Q: What does r2SCAN give for molybdenum iridium boride (Mo2IrB2) [P4/mbm]?
A: The plasma frequency is 3.75 eV, the rms Fermi velocity is 4.05 ×10⁵ m/s, the resistivity times mean free path is 15.3 ×10⁻¹⁶ Ω m², the lowest plasma frequency is 2.73 eV, the highest plasma frequency is 4.17 eV and the resistivity times mean free path along best axis is 12.8 ×10⁻¹⁶ Ω m².

Q: What does r2SCAN give for nickel gallium boride (Ni5GaB) [P4/mmm]?
A: The plasma frequency is 4.20 eV, the rms Fermi velocity is 3.20 ×10⁵ m/s, the resistivity times mean free path is 10.3 ×10⁻¹⁶ Ω m², the lowest plasma frequency is 4.04 eV, the highest plasma frequency is 4.28 eV and the resistivity times mean free path along best axis is 9.92 ×10⁻¹⁶ Ω m².

Task: estimate the r2SCAN result for nickel ruthenium arsenide (NiRuAs6) [C2/m].
Answer: plasma frequency 0.68 eV, rms Fermi velocity 3.30 ×10⁵ m/s, resistivity times mean free path 382 ×10⁻¹⁶ Ω m², lowest plasma frequency 0.60 eV, highest plasma frequency 0.72 eV and resistivity times mean free path along best axis 332 ×10⁻¹⁶ Ω m²

Task: estimate the r2SCAN result for CaPd3Ga5 intermetallic [Cmcm].
Answer: plasma frequency 4.17 eV, rms Fermi velocity 6.36 ×10⁵ m/s, resistivity times mean free path 19.2 ×10⁻¹⁶ Ω m², lowest plasma frequency 2.75 eV, highest plasma frequency 5.16 eV and resistivity times mean free path along best axis 13.6 ×10⁻¹⁶ Ω m²